crystal	case	method	remark	transition-state Bader charge of the reacting Cu atom [e]	transition-state Bader charge of the reacting Ru atom [e]	transition-state Bader charge of the reacting C atom [e]
clean copper (111) surface	reaction Ru(tmm)(CO)3 → Ru(tmm)(CO)2* + CO* (Ru(tmm)(CO)3 = tricarbonyl(trimethylenemethane)ruthenium) at a full inhibitor layer of CF3COOH (bound by CF3COOH → C2O2F3* + ½ H2; 6.1 per nm²), 1.48 nm² cell	r2SCAN+rVV10	a surface atom is drawn up, over an unknown barrier; an unconfirmed saddle	0.72	0.75	1.02